* the gas-phase ion-pair formation e⁻ + MoCl4(NEtMe) → MoCl3(NEtMe)⁺ + Cl⁻ + e⁻: r2SCAN-D4//ωB97X-D3(BJ) (remark: not checked against measurements) thermochemical threshold energy at 0 K 6.17 eV
* the gas-phase dissociative electron attachment e⁻ + GeCl3(NEtMe) → GeCl2(NEtMe) + Cl⁻: PBE0-D3(BJ)//ωB97X-D3(BJ) (remark: not checked against measurements) thermochemical threshold energy at 0 K 0.17 eV
* the gas-phase dissociative electron attachment e⁻ + SeOCl → SeO⁻ + Cl: PBE0-D3(BJ)//ωB97X-D3(BJ) (remark: not checked against measurements) thermochemical threshold energy at 0 K 0.98 eV
* the gas-phase dissociative ionization e⁻ + ScCl2(NCO) → ScCl2 + NCO⁺ + 2 e⁻: r2SCAN-D4//ωB97X-D3(BJ) (remark: not checked against measurements) thermochemical threshold energy at 0 K 16.96 eV
* gas-phase ion-pair formation e⁻ + S2 → S⁺ + S⁻ + e⁻, parent molecule: disulfur: PBE0-D3(BJ)//ωB97X-D3(BJ) (remark: not checked against measurements) thermochemical threshold energy at 0 K 12.92 eV
* gas-phase dissociative ionization e⁻ + InMe3(OMe2) → InMe3⁺ + Me2O + 2 e⁻: PBE0-D3(BJ)//ωB97X-D3(BJ) (remark: not checked against measurements) thermochemical threshold energy at 0 K 8.37 eV
* the gas-phase dissociative ionization e⁻ + AsF2Br → AsF2 + Br⁺ + 2 e⁻: B2GP-PLYP-D3(BJ)//ωB97X-D3(BJ) (remark: not checked against measurements) thermochemical threshold energy at 0 K 14.48 eV
* the gas-phase ion-pair formation e⁻ + ZrO(OH) → ZrO⁺ + OH⁻ + e⁻: B2GP-PLYP-D3(BJ)//ωB97X-D3(BJ) (remark: not checked against measurements) thermochemical threshold energy at 0 K 10.19 eV
* the gas-phase dissociative ionization e⁻ + MoCl4(OH) → MoCl3(OH) + Cl⁺ + 2 e⁻: PBE0-D3(BJ)//ωB97X-D3(BJ) (remark: not checked against measurements) thermochemical threshold energy at 0 K 15.21 eV
* gas-phase dissociative ionization e⁻ + ZnMeEt → ZnEt + CH3⁺ + 2 e⁻: ωB97M-V//ωB97X-D3(BJ) (remark: not checked against measurements) thermochemical threshold energy at 0 K 12.85 eV
* gas-phase ion-pair formation e⁻ + AlCl2(OMe) → AlCl2⁻ + OCH3⁺ (rearranged) + e⁻: ωB97M-V//ωB97X-D3(BJ) (remark: not checked against measurements) thermochemical threshold energy at 0 K 9.59 eV
* gas-phase dissociative electron attachment e⁻ + GeF4(PMe3) → GeF3(PMe3)⁻ (as loosely held pieces) + F: r2SCAN-D4//ωB97X-D3(BJ) (remark: not checked against measurements) thermochemical threshold energy at 0 K 2.11 eV
* TaO⁺ formation from gas-phase TaOCl (e⁻ + TaOCl → TaO⁺ + Cl + 2e⁻): CCSD(T)//ωB97X-D3(BJ) (remark: not checked against measurements; a ground state's spin is unsure; lacks the spin-orbit correction) thermochemical threshold energy at 0 K 12.34 eV
* CF3CHF⁺ formation from gas-phase C2HF5 (e⁻ + C2HF5 → CF3CHF⁺ + F + 2e⁻), parent molecule: pentafluoroethane: B2GP-PLYP-D3(BJ)//ωB97X-D3(BJ) (remark: this method's mean absolute error is over its lab check's limit) thermochemical threshold energy at 0 K 14.58 eV
* electron attachment to an isolated Bi(SH)3 molecule with dissociation into neutral Bi(SH)2 and the SH⁻ anion: r2SCAN-D4//ωB97X-D3(BJ) (remark: not checked against measurements) thermochemical threshold energy at 0 K 0.07 eV
* gas-phase ion-pair formation e⁻ + EtOH → C2H5⁺ + OH⁻ + e⁻, parent molecule: ethanol: B2GP-PLYP-D3(BJ)//ωB97X-D3(BJ) (remark: not checked against measurements) thermochemical threshold energy at 0 K 10.22 eV
* reaction WOI(g) + e⁻ → WO⁺(g) + I⁻(g) + e⁻: PBE0-D3(BJ)//ωB97X-D3(BJ) (remark: not checked against measurements) thermochemical threshold energy at 0 K 8.13 eV
* gas-phase ion-pair formation e⁻ + GeCl2(OMe) → GeCl(OMe)⁺ + Cl⁻ + e⁻: PBE0-D3(BJ)//ωB97X-D3(BJ) (remark: not checked against measurements) thermochemical threshold energy at 0 K 7.96 eV
* the gas-phase dissociative electron attachment e⁻ + HCOOMe → OCH3 + HCO⁻, parent molecule: methyl formate: CCSD(T)//ωB97X-D3(BJ) (remark: not checked against measurements) thermochemical threshold energy at 0 K 3.94 eV
* SeO(OH)⁺ formation from gas-phase SeO2(OH) (e⁻ + SeO2(OH) → SeO(OH)⁺ + O + 2e⁻): PBE0-D3(BJ)//ωB97X-D3(BJ) (remark: not checked against measurements) thermochemical threshold energy at 0 K 11.65 eV
* electron-attachment-induced fragmentation of vapor-phase WHCl5 into WCl5⁻ and neutral H: B2GP-PLYP-D3(BJ)//ωB97X-D3(BJ) (remark: not checked against measurements) thermochemical threshold energy at 0 K -1.94 eV
* gas-phase dissociative ionization e⁻ + BMe(NH3) → B(NH3)⁺ + CH3 + 2 e⁻: B2GP-PLYP-D3(BJ)//ωB97X-D3(BJ) (remark: not checked against measurements) thermochemical threshold energy at 0 K 9.56 eV
* reaction BO(OH)(g) + e⁻ → B(OH)⁺(g) + O⁻(g) + e⁻: ωB97M-V//ωB97X-D3(BJ) (remark: not checked against measurements) thermochemical threshold energy at 0 K 15.89 eV
* NbCl4(AsH3)⁺ formation from gas-phase NbCl5(AsH3) (e⁻ + NbCl5(AsH3) → NbCl4(AsH3)⁺ + Cl + 2e⁻): B2GP-PLYP-D3(BJ)//ωB97X-D3(BJ) (remark: not checked against measurements) thermochemical threshold energy at 0 K 10.34 eV